{"compound": "Y3SiS2", "space_group": "Immm", "method": "r²SCAN", "imaginary part of the interband dielectric function at 3 eV": 7.6, "imaginary part of the interband dielectric function at 5 eV": 6.0}
{"compound": "C12H10O2", "space_group": "P-1", "method": "r2SCAN+rVV10", "2p-projected electron count per C site in the occupied bands": 2.7, "centroid of the occupied C 2p PDOS (E_VBM = 0) [eV]": -4.92, "1s-projected electron count per H site in the occupied bands": 0.7, "centroid of the occupied H 1s PDOS (E_VBM = 0) [eV]": -5.43, "2p-projected electron count per O site in the occupied bands": 4.4, "centroid of the occupied O 2p PDOS (E_VBM = 0) [eV]": -4.26}
{"compound": "LiBaPu2N4", "space_group": "Cmcm", "method": "r²SCAN", "mean atoms-in-molecules (AIM) charge on Li [e]": 0.85, "mean atoms-in-molecules (AIM) charge on Ba [e]": 1.39, "mean atoms-in-molecules (AIM) charge on Pu [e]": 2.01, "mean atoms-in-molecules (AIM) charge on N [e]": -1.56}
{"compound": "Ba2InSn7", "space_group": "P-4m2", "method": "r²SCAN", "5s-projected electron count per Sn site in the occupied bands": 1.5, "tin 5s band centre (filled states only, Fermi level at zero) [eV]": -7.40, "5p-projected electron count per Sn site in the occupied bands": 2.8, "tin 5p band centre (filled states only, Fermi level at zero) [eV]": -3.04}
{"compound": "Sc2Sb", "space_group": "I4/mmm", "method": "r²SCAN", "μ_Sb [μ_B]": -0.03}
{"compound": "CaSF", "space_group": "Cmce", "method": "r²SCAN", "linear pressure coefficient of E_g [meV/GPa]": -9.2, "calculated derivative of the band gap with respect to ln V [eV]": 0.64, "calculated dE_g^dir/d ln V [eV]": -0.61, "bulk modulus B [GPa]": 70.1}
{"compound": "In2S5", "space_group": "C2/c", "method": "r2SCAN+rVV10", "conduction-band effective mass [m_0]": 0.41}
{"compound": "Cs3SnBr7", "space_group": "P4/mbm", "method": "r2SCAN+rVV10", "5p-projected electron count per Cs site in the occupied bands": 6.0, "centroid of the occupied Cs 5p PDOS (E_VBM = 0) [eV]": -6.85, "5s-projected electron count per Sn site in the occupied bands": 1.2, "centroid of the occupied Sn 5s PDOS (E_VBM = 0) [eV]": -7.85, "5p-projected electron count per Sn site in the occupied bands": 1.9, "4p-projected electron count per Br site in the occupied bands": 5.5}